DFT results

At the r2SCAN+rVV10 level, the delafossite AlCuO$_{2}$ (01$\bar{1}$2) surface (R$\bar{3}$m) shows a surface energy of 1.31 J/m2.

According to DFT (r2SCAN), the Ge$_{3}$O$_{8}$SiSr$_{12}$ (211) surface (I23) (remark: may be polar) has a surface energy of 0.88 J/m2.

According to DFT (r2SCAN), the N$_{3}$ZnZr$_{4}$ (10$\bar{1}$0) surface (P6$_{3}$/mmc) has a surface energy of 1.64 J/m2.

According to DFT (r2SCAN), the (211) surface of Rh2GaAl (Fm-3m) has a surface energy of 1.92 J/m2.

According to DFT (r2SCAN), the O$_{4}$Tl$_{3}$V (12$\bar{3}$0) surface (P6$_{3}$) has a surface energy of 0.17 J/m2.

At the r2SCAN+U level, the (110) surface of ZnMn3Al8O16 (P-4m2) (another cut) (remark: may be polar) shows a surface energy of 1.94 J/m2.

At the DFT-PBEsol level, the AlGeHf$_{2}$ (001) surface (Amm2) shows a surface energy of 1.82 J/m2.

At the DFT (r2SCAN) level, the (0001) surface of KZnP (P63/mmc) shows a surface energy of 0.52 J/m2.